Calculated properties

* ZrSiO4 (space group I41/amd), B on Zr's site: DD-RSH-CAM (remark: a charge may not be stable; this method missed its lab check) double donor level (+2/+1) above E$_{v}$ 2.13 eV, double donor level (+2/+1) below E$_{c}$ 5.87 eV, donor level (+1/0) above E$_{v}$ 2.20 eV, donor level (+1/0) below E$_{c}$ 5.80 eV, acceptor level (0/-1) above E$_{v}$ 2.43 eV, acceptor level (0/-1) below E$_{c}$ 5.56 eV
* wurtzite GaN, arsenic–phosphorus complex ($\mathrm{As_{N}}$–$\mathrm{P_{N}}$), lowest-energy configuration for each charge state: DFT-r2SCAN (remark: not checked against measurements) donor level (+1/0) above E$_{v}$ 0.69 eV, d(E$_{T}$ − E$_{V}$)/dp, +1/0 level 5 meV/GPa, d[E$_{C}$ − ε(+1/0)]/dP 31 meV/GPa
* β-Ga$_{2}$O$_{3}$ (space group C2/m, No. 12), molybdenum-for-gallium substitution, Ga sublattice position coordinated by 6 O atoms, mean separation 2.00 Å, total spin magnetization 1 μB (charge state +2), 2 μB (charge state +1): DD-r2SCAN double donor level (+2/+1) above E$_{v}$ 2.51 eV, double donor level (+2/+1) below E$_{c}$ 3.03 eV
* cubic SrTiO$_{3}$ (space group Pm$\bar{3}$m, No. 221), manganese-for-strontium substitution: DD-RSH-CAM (remark: less sure for a partly filled d or f shell; this method missed its lab check) donor level (+1/0) above E$_{v}$ 1.73 eV, donor level (+1/0) below E$_{c}$ 2.53 eV